Calculated properties

Calculations on a Zn atom (bonded to 5 O; to 6 O without the defect; 3.80 Å from the defect) at interstitial H (charge +1; as a hydroxyl; nearest metals Zn at 2.5 Å, In at 2.6 Å, Ga at 3.0 Å, In at 3.0 Å and In at 3.2 Å) in am-InGaZnO4 with HSE06 on r²SCAN geometries (remark: such values missed their lab check; a learned potential made the glass; includes a lasting rearrangement of the glass) yield a nuclear quadrupole coupling constant C_Q of ⁶⁷Zn of 20.6 MHz.
Calculations on B on Si's site next to interstitial F in α-quartz SiO2 in P3221 (charge -1, spin 1/2, about C1 symmetry, nucleus: Si with 1 F at 1.64 Å and 4 O at 1.64 to 1.85 Å, 1.66 Å from the atom with the most spin) with r²SCAN on HSE06 geometries (remark: the isotropic part lacks core polarization) yield an A_iso(²⁹Si) of 49.6 MHz and an anisotropic ²⁹Si hyperfine constant b (A∥ = a + 2b) of -2.03 MHz.